DFT results

* gaseous GaH3(CO): PBE0-D3(BJ) magnitude of the dipole moment 1.78 D, orbital energy of the HOMO -8.34 eV, calculated energy difference between the LUMO and the HOMO 6.46 eV, E_ZPE 70.9 kJ mol⁻¹, S°(298 K) 298 J/(mol K), wavenumber of the strongest IR-active mode in the harmonic approximation 1960 cm-1
* gas-phase ligand exchange TiCpCl3 + BH3 → TiHCpCl2 + BH2Cl: collision-limit rate theory on CCSD(T)//ωB97X-D3(BJ) (remark: not checked against measurements; no saddle was found, and the real rate may be far lower) common logarithm of an upper bound on the second-order rate coefficient in cm³ molecule⁻¹ s⁻¹ at 100 °C in the infinite-pressure limit -16.7, common logarithm of an upper bound on the second-order rate coefficient in cm³ molecule⁻¹ s⁻¹ at 200 °C in the infinite-pressure limit -15.1, common logarithm of an upper bound on the second-order rate coefficient in cm³ molecule⁻¹ s⁻¹ at 300 °C in the infinite-pressure limit -14.0, common logarithm of an upper bound on the second-order rate coefficient in cm³ molecule⁻¹ s⁻¹ at 400 °C in the infinite-pressure limit -13.2
* MeNH2 adsorbed on fluorinated α-Al2O3(0001), with 15.3 bridging F per nm², coverage 0.73 per nm², intact: rev-vdW-DF2//r2SCAN+rVV10 (remark: not checked against measurements) electronic adsorption energy ΔE_ads, exothermic negative -0.23 eV
* 1T-SnS2-monolayer-supported Ru6 cluster, lowest flat-lying form: r2SCAN+rVV10 (remark: its magnetic state differs between methods; the flat form isn't level) minimum Ru-Ru interatomic distance in the cluster 2.52 Å, nearest-neighbour distance to surface S 2.20 Å, total Bader charge of the cluster 1.84 e, net spin magnetization of the cluster by Hirshfeld partitioning 6.7 μ_B, cluster adhesion energy referenced to the unrelaxed gas-phase cluster in its supported shape (positive means bound) 13.09 eV
* amorphous In-Ga oxide (In:Ga = 3:1), In atom (bonded to 6 O; 2.88 Å from the defect) at interstitial H (charge -1; as a hydroxyl; nearest metals In at 2.7 Å, In at 2.7 Å, In at 2.7 Å, In at 2.8 Å and In at 2.9 Å): r²SCAN (remark: not checked against measurements; a learned potential made the glass; it may ionize in a larger cell; metals trap two of the electrons, and in HSE06 such forms are almost never as stable as charge +1; without the cell's charged background, about 0.2 eV higher per unit of positive charge; with the core hole its sign may differ) initial-state indium 1s core-electron binding energy minus its mean value in the film without defects -0.07 eV, defect-induced initial-state shift in the In 1s binding energy of the same atom 0.30 eV
* SiGe (F-43m) with Bi on 0.926% of the Ge sites (2.2×10²⁰ cm⁻³), ordered alloy, periodic array of neutral dopants, at the undoped r2SCAN lattice, no spin-orbit coupling: r²SCAN (remark: the same calculation in HSE06 missed its lab check) calculated band-gap change ΔE_g for jellium electron doping of the pure host to the same carrier concentration -0.002 eV, optical effective mass for the same electron doping modelled by a uniform neutralising background instead of dopants 0.315 m_e, bare plasma frequency ω_p of the dopant-free host with equally many electrons in jellium 0.974 eV
* reaction Si2H6* → 2 SiH3* on Si-terminated tetragonal MoSi2(112) precovered with 12.1 O per nm², 1.24 nm² cell: r2SCAN+rVV10//rev-vdW-DF2 (remark: the same calculation in rev-vdW-DF2 missed its lab check on clean surfaces' barriers; the layer has a lower arrangement that the search missed; the surface itself rearranges; the layer rearranges into a lower form than its reference; may include a further rebuilding of the surface; only an estimate, as no saddle converged) transition-state energy referenced to the vapor-phase reactant 1.56 eV
* Sc-doped wurtzite GaN with Sc on 8.33% of cation sites, stress-free, one quasi-random Ga44Sc4N48 cell, uniform polarization reversal through the layered hexagonal structure: GGA-PBEsol (remark: not checked against measurements) polarization reversal barrier 389.2 meV per formula unit, ΔE(reversed − initial), same dopant site occupancy 0.0 meV per formula unit
* gas-phase ligand-exchange reaction CuCl + Al(C2H5)3 → Cu(C2H5) + Al(C2H5)2Cl: PW6B95-D3(BJ)//ωB97X-D3(BJ) (remark: not checked against measurements) ΔH_rxn at 298 K -37.0 kJ mol⁻¹
* bare RuAl(110), Si atom (in C6H15O3Si; bonded to 3 O, and to Ru of the surface) of reacted Si(OEt)4 (split into C6H15O3Si (on Al and Ru) and C2H5O (on Al and Ru)), coverage 1.00 per nm²: PBEsol ΔSCF on r2SCAN+rVV10 geometries (remark: its lab check passed, but had no case like this; other products may be lower) Fermi-referenced Si 2p3/2 XPS binding energy calibrated to a single measured peak 101.28 eV
* C2H6 adsorbed on Si-terminated PtSi(011) (axes b < a < c): r2SCAN+rVV10//rev-vdW-DF2 (remark: the same calculation in rev-vdW-DF2 missed its lab check) adsorbate binding energy (negative = attractive) -0.26 eV, formation energy w.r.t. CH4(g) + H2(g) 0.54 eV
* the aqueous cleavage of the Si-As bond of Si(OH)3-AsH2 (a cluster model of arsenic-doped silicon) by HF2⁻, 3 further explicit waters, etchant at 1 mol/L, associative path: r2SCAN-D4/SMD//B3LYP-D4 (remark: this method missed its lab check; in ωB97M-V/SMD it lies below a neighboring minimum, so is no barrier from that side) relative free energy of TS2 at 25 °C (Si-As cleavage, separated reactants taken as zero) 27.9 kJ mol⁻¹, Gibbs free energy change at 25 °C from the isolated reactants to the third transition state (transfer of hydrogen) -7.4 kJ mol⁻¹
* rock salt Al0.75Sc0.25N with Zn on 4.17% of the cation sites and O on 4.17% of the anion sites, stress-free, one quasi-random Al34Sc12Zn2N46O2 cell: HSE06 on r2SCAN+rVV10 geometries (remark: this method missed its lab check) calculated VBM–CBM gap (counting any defect levels) 3.08 eV
* Ge-H bond oxidation by H2O2 in water (SiGe cluster model GeH(SiH3)(OH)-H), 3 further explicit waters, etchant at 1 mol/L, one-step oxidation: PBE0-D3(BJ)/SMD//B3LYP-D4 (remark: this method missed its lab check; B3LYP-D4 and ωB97M-V disagree, so the saddle may be misplaced; ωB97M-V's barriers for Ge and SiGe are far above those from measured etch rates) activation free energy at 25 °C (largest rise from the reactants or any earlier minimum) 126.4 kJ mol⁻¹, base-10 logarithm of the per-bond Eyring rate in s⁻¹ at 25 °C and an etchant concentration of 1 mol L⁻¹ -9.4
* a-InGaZnO4 (cooling rate 3 K/ps), O atom (bonded to 1 In, 1 Ga and 2 Zn; 3.80 Å from the defect) at an O vacancy holding one H (charge +1; as H on metal; the missing O was bonded to 3 Ga; nearest metals Ga at 1.6 Å, Ga at 2.1 Å, Ga at 2.7 Å, Ga at 2.8 Å and In at 3.3 Å): r²SCAN (remark: not checked against measurements; a learned potential made the glass; includes a lasting rearrangement of the glass; without the cell's charged background, about 0.2 eV higher per unit of positive charge; with the core hole its sign may differ) initial-state oxygen 1s core-electron binding energy minus its mean value in the film without defects 0.42 eV, defect-induced initial-state shift in the O 1s binding energy of the same atom 0.16 eV
* O_i defect in amorphous In-Ga oxide, cation ratio In:Ga = 1:1, charge -1, with O bonded to Ga at 1.84 Å, Ga at 1.94 Å: r²SCAN (remark: a learned potential made the glass) net atomic charge of that O from Bader analysis -0.94 e
* β-Si3N4, Ti_Si-H_i pair, charge 0, spin 1/2, about Cs symmetry, nucleus: Ti with 5 N at 1.91 to 2.54 Å and 1 H at 2.32 Å, part of the defect and with the most spin: HSE Voronoi spin population of the atom 0.861 electrons, local s-channel spin population (PAW-sphere projection) 0.006 electrons, integrated p spin density inside the atomic PAW sphere 0.006 electrons, N_d↑ − N_d↓ in the atom's PAW sphere 0.819 electrons
* PF3-covered Al/Ir-terminated IrAl(110), 1.02 nm² cell: r2SCAN+rVV10//rev-vdW-DF2 (remark: not checked against measurements; a forced packing, past saturation) mean adsorption energy per adsorbate at 6.8 per nm² (negative values mean binding) -1.50 eV, mean adsorption energy per adsorbate at 7.8 per nm² (negative values mean binding) -0.69 eV
* dissociation of adsorbed CH3CH2CH2N(CH3)CH3 into adsorbed CH3CHCH2N(CH3)CH3 and H on the Ni/Si-terminated NiSi(111) surface: r2SCAN+rVV10//rev-vdW-DF2 (remark: the same calculation in rev-vdW-DF2 missed its lab check) intrinsic activation energy of the surface step, from the adsorbed reactant 1.24 eV, transition-state energy referenced to the vapor-phase reactant -0.42 eV
* Si0.5Ge0.5(100)-(2×1), with one H on each dimer atom, reaction Si-H* + Ge2H6 → Si-GeH2(GeH3)* + H2, 1.22 nm² cell: rev-vdW-DF2//r2SCAN+rVV10 (remark: r2SCAN+rVV10 missed its lab check on barriers; one random arrangement of the alloy) activation barrier relative to the adsorbed state 1.94 eV, energy of the transition state with respect to the separated reactants 1.60 eV
* dried amorphous SiO2, with strained, exposed Si and 1.4 free OH per nm², reaction O-H* + GeCl4 → O-GeCl3* + HCl, 1.45 nm² cell: rev-vdW-DF2//r2SCAN+rVV10 (remark: r2SCAN+rVV10 missed its lab check on barriers; one patch of a glass that a learned potential made; the slab has a lower form) activation barrier relative to the adsorbed state 1.08 eV, energy of the transition state with respect to the separated reactants 0.60 eV
* fluorinated β-Ga2O3(010) with 11.6 F/nm², ligand transfer F* + TiCl4 → Cl* + TiFCl3, which hands Cl to a top Ga atom (originally bonded to 3 F and 2 O; already with 1 Cl in place of as many F), 1.37 nm² cell: HSE06-D3(BJ)//r2SCAN+rVV10 (remark: not checked against measurements; the ligand ends on another atom; the surface is metastable, as it has a lower form) energy change of reaction, separated reactants to products after desorption -0.59 eV, desorption energy (E_des) of the gas-phase product 0.73 eV
* self-adsorbed atomic Ni on Ni(111), 0.85 nm² cell: r2SCAN+rVV10//rev-vdW-DF2 (remark: not checked against measurements) ΔE_f per adsorbate at 1.2 nm^-2 vs. Ni(s), mean 1.26 eV, ΔE_f per adsorbate at 18.9 nm^-2 vs. Ni(s), mean -0.02 eV
* SiO2 on the polar planes of SiC (4H polytype), O dangling bond (backed by one Si) (charge 0; spin moment 1 μB; 3.3 Å into the amorphous SiO2 from the interface at the Si face (0001) of 4H-SiC; nearest its centre are O at 0.0 Å, Si at 1.7 Å and O at 2.6 Å) in a stack: PBEsol on HSE06 geometries (remark: atoms' shifts narrowly missed their lab check; one small model of the interface) defect-induced initial-state O 1s binding-energy shift for one atom 3.7 Å from the defect center (higher-valued of 2 site types at that distance) -0.07 eV, initial-state shift in the 2p binding energy of one silicon atom caused by the defect centered 3.8 Å away -0.19 eV, initial-state shift in the 1s binding energy of one oxygen atom caused by the defect centered 3.9 Å away -0.05 eV